Computed values

- La$_{3}$Pt$_{2}$Si$_{2}$N$_{3}$ (I4/mmm): DFT-r2SCAN intraband plasma frequency 3.33 eV, r.m.s. Fermi speed 4.43 ×10⁵ m/s, λ × ρ$_{0}$ 20.4 ×10⁻¹⁶ Ω m², lowest free-carrier plasma energy 2.77 eV, maximum Drude plasma frequency 3.58 eV, figure of merit ρλ along the optimal transport axis 17.9 ×10⁻¹⁶ Ω m²
- Rb$_{2}$RhBr$_{2}$F$_{4}$ (I4/mmm): DFT-r2SCAN electron effective mass for density of states calculations 10 m₀, CB effective density of states at 300 K 8.3e+20 per cm³, energy separation to the next conduction band of the same spin 1.49 eV, separation between the spin-up and spin-down conduction band minima 1.06 eV, hole effective mass 2.7 m₀, DOS effective mass m*$_{DOS}$ (holes) 2.9 m₀
- phenacite-type lithium molybdate: DFT-r2SCAN bulk modulus K 47 GPa
- LaCoN$_{3}$ (P-1): DFT-r2SCAN electron m* at 27° relative to [10−1] 0.32 m₀, electron m* at 16° relative to [1−11] 1.1 m₀, m$_{e}$* at 11° from b 1.7 m₀
- CaY$_{4}$Pd$_{15}$ (P4/mmm): DFT-r2SCAN Ca 3d projected DOS at the Fermi level (states/eV per Ca atom) 0.27, Y 4d projected DOS at the Fermi level (states/eV per Y atom) 0.37, Pd 4d projected DOS at the Fermi level (states/eV per Pd atom) 0.32
- NbCr$_{4}$Sn (F-43m): DFT-r2SCAN niobium electric field gradient (V$_{zz}$) 0.00 ×10²¹ V/m², chromium electric field gradient (V$_{zz}$) -5.36 ×10²¹ V/m², quadrupole asymmetry parameter for chromium 0.00, magnitude of the Cr quadrupole coupling constant 19.4 MHz, frequency of the uppermost Cr NQR line 9.72 MHz, tin electric field gradient (V$_{zz}$) 0.00 ×10²¹ V/m²
- Ca$_{3}$Pt$_{8}$Ag (R3m): DFT-r2SCAN intraband plasma frequency 4.42 eV, r.m.s. Fermi speed 4.91 ×10⁵ m/s, λ × ρ$_{0}$ 13.6 ×10⁻¹⁶ Ω m², lowest free-carrier plasma energy 4.40 eV, maximum Drude plasma frequency 4.45 eV, figure of merit ρλ along the optimal transport axis 12.9 ×10⁻¹⁶ Ω m²
- Sr$_{4}$Nb$_{2}$O$_{9}$ (P-1): DFT-r2SCAN bulk modulus K 117 GPa
- LiBaPuTe$_{3}$ (Cmcm): DFT-HSE06 calculated smallest valence-to-conduction band separation at the same k-point 2.09 eV
- NiPdGaAl (F-43m): DFT-r2SCAN imaginary part of the interband dielectric function at 0.5 eV 2.3, imaginary part of the interband dielectric function at 0.75 eV 1.9, imaginary part of the interband dielectric function at 1 eV 0.83, imaginary part of the interband dielectric function at 1.25 eV 1.4, imaginary part of the interband dielectric function at 1.5 eV 2.9, imaginary part of the interband dielectric function at 2 eV 5.2
- SrRh$_{3}$P$_{2}$ (C2/m): DFT-r2SCAN D(E$_{F}$) 0.39 per eV per atom
- Sr5Cr3O12F (P21): r²SCAN+U electron effective mass in a direction tilted 20 degrees from the a axis 6.8 m₀, effective electron mass at 20° to the ab-plane normal 7.8 m₀, electron effective mass along b 9.6 m₀
- Sc5Ru4Rh (P4/mmm): DFT-r2SCAN mean imaginary part of the interband dielectric function from 800 to 2500 nm 12
- SrYIO$_{6}$ (P-31c): r²SCAN shifted to the HSE06 gap n(E ⊥ c) at 589 nm 1.82, refractive index at 589 nm for light polarized along c 1.75
- Ba$_{4}$Pt$_{3}$ (I-43d): DFT-r2SCAN ratio of absorption cross-section to particle volume for a small sphere suspended in water at wavelengths of 400 to 700 nm 15 μm²/μm³, ratio of absorption cross-section to particle volume for a small sphere suspended in water at wavelengths of 700 to 1350 nm 9.3 μm²/μm³
- Nd$_{3}$BeCrS$_{7}$ (P6$_{3}$): DFT-r2SCAN electron effective mass 3.60 m₀
- Ba$_{2}$GaAmSe$_{5}$ (P-1): r²SCAN+rVV10 ρ × λ (worst axis) 526 ×10⁻¹⁶ Ω m², degree of spin polarization of the current 100 %
- Ba$_{2}$LaPd$_{9}$ (R-3m): DFT-r2SCAN formation energy -0.60 eV/atom
- In$_{2}$SnSe$_{4}$ (C2/m): DFT-HSE06 calculated smallest valence-to-conduction band separation at the same k-point 0.83 eV, calculated E$_{g}$ (with SOC) 0.12 eV, calculated spin-orbit-corrected direct band-gap energy 0.80 eV
- YCo$_{2}$BP (I4mm): DFT-r2SCAN spectral position of the reflectivity minimum 430 nm, reflectance at the dip minimum 34 %
- PdAu2O4 (P4/ncc): DFT-r2SCAN ratio of absorption cross-section to particle volume for a small sphere suspended in water at wavelengths of 400 to 700 nm 13 μm²/μm³, ratio of absorption cross-section to particle volume for a small sphere suspended in water at wavelengths of 700 to 1350 nm 5.0 μm²/μm³
- Mn2Ni4GaAl (P4/mmm): DFT-r2SCAN number of electrons in occupied 3d states per Mn atom 5.6, normalized first moment of the occupied Mn 3d projected density of states about E$_{F}$ -3.02 eV, number of electrons in occupied 3d states per Ni atom 8.9, normalized first moment of the occupied Ni 3d projected density of states about E$_{F}$ -2.54 eV, number of electrons in occupied 4s states per Ga atom 1.3, normalized first moment of the occupied Ga 4s projected density of states about E$_{F}$ -7.79 eV
- Cs$_{3}$AuHF (P2$_{1}$/m): r²SCAN + SOC valence-band spin splitting 0.00 meV, spin-splitting parameter α of the valence band 0.00 eV Å, spin-orbit-induced spin splitting in the conduction band 0.00 meV, conduction-band spin-splitting coefficient α 0.00 eV Å
- K$_{3}$Y$_{3}$ZrSe$_{8}$ (R-3m): r²SCAN+rVV10 cell volume per atom 29.6 Å³ per atom
- ScNi$_{4}$Sn (F-43m): DFT-r2SCAN spectral position of the reflectivity minimum 460 nm, reflectance at the dip minimum 51 %
- Cu2AgIn (Fm-3m): DFT-r2SCAN nearest-neighbour Cu–Ag distance 2.71 Å, nearest-neighbour Cu–In distance 2.71 Å
- MgGe4V8O16F8 (P1): r²SCAN+U shifted to the HSE06 gap calculated absorption threshold measured from the band-gap energy 0.24 eV, direct absorption edge (α = 10 μm⁻¹) 1.94 eV, ideal solar cell efficiency for a 0.5 μm thick absorber with direct absorption only 22.4 %
- NaAg$_{5}$F$_{8}$ (C2): DFT-r2SCAN calculated band gap 0.48 eV
- Ba$_{3}$Pt$_{2}$Zn$_{2}$ (Immm): DFT-r2SCAN formation energy -0.63 eV/atom
- Hf2(CN2)N2 (P-3m1): DFT-r2SCAN electron effective mass for density of states calculations 1.8 m₀, CB effective density of states at 300 K 5.9e+19 per cm³, spacing of the two lowest CBs 1.14 eV, hole effective mass 1.4 m₀, DOS effective mass m*$_{DOS}$ (holes) 4.1 m₀, 300 K effective density of valence-band states N$_{V}$ 2.1e+20 per cm³
- C18H4F4N4S4 (P-1): r²SCAN+rVV10 valence-band separation E$_{v1}$ − E$_{v2}$ 1.26 eV
- Rb$_{2}$MgPo$_{2}$ (Ibam): r²SCAN + SOC valence-band spin splitting 0.00 meV, spin-splitting parameter α of the valence band 0.00 eV Å, spin-orbit-induced spin splitting in the conduction band 0.00 meV, conduction-band spin-splitting coefficient α 0.00 eV Å